First-principles data

## Ca3AuN [Pm-3m], (211) surface
r2SCAN+rVV10 results
specific surface energy: 1.0 J/m²

## MgMoO3 [C2/m], (110) surface
DFT-r2SCAN results
specific surface energy: 0.8 J/m²

## B2 TaMo, (110) surface
r2SCAN+rVV10 results
specific surface energy: 3.2 J/m²

## inverse perovskite Ba3PbO [Pm-3m], (211) surface
r2SCAN+rVV10 results
specific surface energy: 0.7 J/m²

## Na3TaI2F6 [P-1], (001) surface, another cut
r2SCAN+rVV10 results
specific surface energy: 0.2 J/m²

## RhOF [P2_1/c], (100) surface
DFT-r2SCAN results
specific surface energy: 0.9 J/m²

## WS3 [P2_1/m], (10-1) surface
r2SCAN+rVV10 results
specific surface energy: 0.2 J/m²

## CsNbO3 [P-1], (100) surface
r2SCAN+rVV10 results
specific surface energy: 0.3 J/m²

## CsCl-type MgRh [Pm-3m], (100) surface
DFT-PBE results
specific surface energy: 1.8 J/m²

## MgPdBi [F-43m], (331) surface
r2SCAN+rVV10 results
specific surface energy: 1.0 J/m²

## AuInGa [F-43m], (331) surface
r2SCAN+rVV10 results
specific surface energy: 0.9 J/m²

## Yb2Th3 [P-3m1], (10-12) surface
r2SCAN+rVV10 results
specific surface energy: 1.1 J/m²

## RePd [P-6m2], (10-10) surface
r2SCAN+rVV10 results
specific surface energy: 2.9 J/m²

## Hf3Cu3Sn3Sb [R3c], (32-51) surface
DFT-r2SCAN results
specific surface energy: 1.2 J/m²

## BaLu11Ir12 [P4/mmm], (001) surface, another cut
DFT-r2SCAN results
specific surface energy: 1.5 J/m²

## LaY3 [Pm-3m], (100) surface
DFT-PBE results
specific surface energy: 0.9 J/m²

## LiMgPtIn [F-43m], (110) surface
r2SCAN+rVV10 results
specific surface energy: 1.2 J/m²

## SrRhGa [P4/nmm], (001) surface
r2SCAN+rVV10 results
specific surface energy: 0.4 J/m²

## LaAlSi [P4/nmm], (001) surface
DFT-r2SCAN results
specific surface energy: 0.8 J/m²

## CaRh2P2 [I4/mmm], (001) surface
DFT-r2SCAN results
specific surface energy: 1.0 J/m²

## BaPdSi3 [I4mm], (100) surface
DFT-PBE results
specific surface energy: 0.7 J/m²

## LaNiGe [P-6m2], (11-22) surface, no spin
DFT-r2SCAN results
specific surface energy: 1.1 J/m²

## BaPtIn [P4/nmm], (001) surface
DFT-r2SCAN results
specific surface energy: 0.4 J/m²

## CaNb3O3 [Pm-3m], (100) surface
DFT-r2SCAN results
specific surface energy: 1.1 J/m²